compound, space group, system, method, remark, result
"MoH* + * → Mo* + H* on Si-terminated Mo3Si(110), with * a surface site", -, -, RPBE//rev-vdW-DF2, -, forward activation barrier from the adsorbed reactant 0.46 eV
amorphous HfO2 surface with an OH density of 6.7 nm⁻², -, "tetrakis(ethylmethylamido)hafnium adsorbed on a full inhibitor layer of butanethiol (bound by BuSH + OH* → C4H9S* + H2O; 3.3 per nm²), less one molecule per cell,, 1.19 nm² supercell, gas pressure 10 Pa", transition-state theory on rev-vdW-DF2//r2SCAN+rVV10, not checked against measurements; one patch of a glass that a learned potential made; with estimated vibrations, "log10(θ) at adsorption-desorption equilibrium for the intact molecule, 250 °C, reactions ignored -7.7"
"thermal ALD of Ru on Ru(10-15) from Ru(cymene)(chd), then H2", -, "doses: 10 Pa for 2 s then 100 Pa for 10 s, with 5 s purges, chd: 1,3-cyclohexadiene, cymene: p-cymene", a mean-field microkinetic model on r2SCAN+rVV10//rev-vdW-DF2 (worse than guessing on published processes), "this model missed its lab check; every site acts as a step edge in the model; the precursor already loosens a ligand as it lands; the model has no sink for the precursor's carbon, so any that stays limits growth; no sign that the precursor is stable", "ALD process window, max. temperature (50–400 °C scanned) 175 °C"
HfZrO4, Pc, "Si on Hf's site next to Si on Hf's site, polar orthorhombic phase, Hf and Zr in alternate (001) planes, charge 0, atom: Si with 5 O at 1.70 to 1.87 Å, part of the defect", HSE06 ΔSCF on r2SCAN geometries, such values missed their lab check; the frozen core may make Si's shifts 10 to 20% too large, Si 2p core-level binding energy shift relative to substitutional Si on the Hf site in charge state 0 -0.26 eV
"AlN, layered hexagonal, buckling suppressed by constraint, B dopant on 8.33% of cation sites", -, "wz (0001) in-plane lattice, ε∥ = 0%, 1 SQS, Al44B4N48", PBEsol, not checked against measurements, a-axis lattice parameter 3.069 Å; cell parameter c 4.562 Å
AlN (aluminum nitride), P6_3mc, "prismatic SF lying in the (11-20) plane, R = 1/2[1-101]", r2SCAN, -, expansion normal to the fault plane 0.19 Å
B2H6 adsorbed on amorphous InGaZnO4 with 6.9 OH per nm², -, "coverage 0.86 per nm², intact", r2SCAN+rVV10, "one small patch, and a learned potential made the glass; the surface is metastable, as it has a lower form; at best metastable, as a reacted form is lower in r2SCAN+rVV10", net Bader charge of the adsorbate 0.02 e; vacuum energy level shift on adsorption 0.03 eV
gas-phase dissociative electron attachment e⁻ + SiHMe3 → SiMe3⁻ + H, -, -, r2SCAN-D4//ωB97X-D3(BJ), not checked against measurements, thermochemical reaction threshold ΔE(0 K) 3.12 eV
gas-phase formation of HfHI3 and Al(CH3)2I from HfI4 and AlH(CH3)2 via ligand exchange, -, -, collision-limit rate theory on CCSD(T)//ωB97X-D3(BJ), "not checked against measurements; no saddle was found, and the real rate may be far lower", log10 of an upper bound on the high-pressure-limit rate coefficient in cm³ molecule⁻¹ s⁻¹ at 100 °C -13.2; log10 of an upper bound on the high-pressure-limit rate coefficient in cm³ molecule⁻¹ s⁻¹ at 200 °C -12.1; log10 of an upper bound on the high-pressure-limit rate coefficient in cm³ molecule⁻¹ s⁻¹ at 300 °C -11.3; log10 of an upper bound on the high-pressure-limit rate coefficient in cm³ molecule⁻¹ s⁻¹ at 400 °C -10.8
Mo(110) with adsorbed Si2H6 and no other surface species or termination layer, -, "not dissociated, surface concentration 0.89E14 cm-2", rev-vdW-DF2, "partly dissociated, with a bond stretched by over 18%; at best metastable, as a reacted form is lower in r2SCAN+rVV10", d_min(Si_ads-Mo_surf) 2.49 Å
gas-phase dissociative ionization e⁻ + Hnacnac → CH3NHC(CH2)CHC(CH3)NCH3⁺ (rearranged) + H + 2 e⁻, -, "parent molecule: N,N'-dimethyl-2,4-pentanediimine (enamine)", r2SCAN-D4//ωB97X-D3(BJ), -, thermochemical reaction threshold ΔE(0 K) 10.42 eV
Ni2Si (dinickel silicide), Pnma, "interstitial hydrogen diffusion, without tunneling correction, parallel to [010] (fastest direction), H2 pressure of 1 bar, dilute-solution approximation, ignoring compound precipitation", r2SCAN + harmonic transition-state theory, not checked against measurements; reaching this path from the most stable site may cost more, common logarithm of the permeability coefficient in atoms per metre per second at 100 °C 0.0; common logarithm of the permeability coefficient in atoms per metre per second at 400 °C 8.7; common logarithm of the permeability coefficient in atoms per metre per second at 800 °C 12.7